First-principles data

PBEsol on HSE06 geometries run on wurtzite GaN (P63mc), Nb on Ga's site, charge +1, spin 1/2, about C1 symmetry, nucleus: Ga with 4 N at 1.92 to 1.97 Å, 3.24 Å from the atom with the most spin finished: C_Q(⁶⁹Ga) = 13.0 MHz, N↑ − N↓ in the atom's Voronoi cell = 0.011 electrons